Simulation summary

monoclinic lithium sulfocyanate in C2/m, No. 12 was studied in r²SCAN+rVV10, where its ρ_calc equals 1.59 g/cm3, its energy above the convex hull of competing phases equals 139 meV per atom and its cohesive energy of the solid equals 4.74 eV/atom.

triclinic AlS2CN in P-1, No. 2 was studied in r²SCAN+rVV10 (remark: without LO-TO splitting), where its highest Γ-point phonon frequency equals 2189 cm-1.

Ti4MoC5 in R-3m was studied in r²SCAN, from the optical spectrum, where its Drude plasma frequency equals 3.73 eV.

monoclinic Th3HfC2N8 in C2, No. 5 was studied in r2SCAN, where its V/N equals 13.9 Å3/atom.

monoclinic Y10C4I11 in C2/m, No. 12 was studied in r²SCAN+rVV10, where its maximum plasma energy ħω_p equals 2.63 eV and its ratio of the largest to the intermediate principal plasma frequency equals 5.2.

Within PBEsol, for the best-conducting or the mean polarisation, orthorhombic AuCdPb2O6 in Cmmm, No. 65 (wavelength: 633, thickness: 200) is found to have an energy of the lowest-lying plasmon mode for the most conducting or the mean polarization of 1.29 eV and a threshold energy for interband transitions to give ε″ = 1 (most conductive or averaged polarisation) of 0.33 eV.

tetragonal SnNi6Se2 in I-4m2, No. 119 was studied in r²SCAN+rVV10, where its ρ_calc equals 8.26 g/cm3, its energy above the convex hull of competing phases equals 70 meV per atom, its cohesive energy of the solid equals 4.44 eV/atom and its DOS at the Fermi level equals 0.61 per eV per atom.

Within r2SCAN, tetragonal TlRbI3Br in I4mm, No. 107 is found to have a static ε_r of 15.1.

cubic Zn3Ni in Fm-3m, No. 225 was studied in r2SCAN, where its flat-surface solar absorptance equals 32 %, its T_vis (daylight, 200 nm thick film) equals 0.0 %, its principal plasma energy ratio ħω_p,mid/ħω_p,max equals 1, its reflectance R at λ = 555 nm equals 34 %, its −ε_1/ε_2 at 555 nm equals 0.00 and its reflectivity difference ΔR between polarisations at λ = 555 nm equals 0 points.

Within r²SCAN+rVV10, hexagonal Mo3BaSe3 in P63/m, No. 176 is found to have a ρ_calc of 7.06 g/cm3, an energy above the convex hull of competing phases of 43 meV per atom, a cohesive energy of the solid of 5.03 eV/atom and a DOS at the Fermi level of 0.35 per eV per atom.

Within r²SCAN+rVV10, (H3O)2SnCl6 in P321 is found to have a ρ_calc of 2.54 g/cm3, an energy above the convex hull of competing phases of 13 meV per atom and a cohesive energy of the solid of 3.10 eV/atom.

Within r²SCAN, from the optical spectrum, hexagonal GaTi2N in P63/mmc, No. 194 is found to have a Drude plasma frequency of 3.77 eV.

orthorhombic Pb2OClF in Cmme, No. 67 was studied in r²SCAN, averaged at 300 K, where its mean hole effective mass m_h* equals 2.148 m0.

hexagonal Be3RaO4 in P-62c, No. 190 was studied in r2SCAN, where its magnetization M equals 0.00 μ_B/atom.

Within r2SCAN, orthorhombic OsP3 in Pnma, No. 62 is found to have a formation enthalpy of -0.41 eV/atom.

Within r²SCAN+rVV10, rhombohedral TaRbB6O12 in R-3c, No. 167 is found to have a V/N of 11.4 Å3/atom.